DFT results

Crystal	Symmetry	System	Theory	m_e* [m0]
AgHS	Aem2, no. 39	nanosheet, 2 layers thick	r²SCAN+D3(BJ)	0.49
CsRb2Ag3Sb2	R-3m	-	PBEsol+D3	0.25
Mg2HgZnTe4	P3m1	-	AM05	0.09
1T-hafnium diselenide	P-3m1, no. 164	-	r²SCAN+D3(BJ)	0.49
Na6H2Cl3F	Cm	-	GGA-PBEsol	0.48
Tl2YNaCl6	R-3, no. 148	-	HSE	0.66
ZrHfS2Se2	C2/m, no. 12	nanosheet, 3 layers thick	r²SCAN+rVV10	0.47
Al2Zn3Te6	R3, no. 146	-	GAM	0.15